Calculations on rutile tungsten(IV) oxide (P42/mnm) with LDA yield a density of electronic states g(E) within roughly 0.2 eV on either side of the Fermi level of 0.261 states/eV per atom.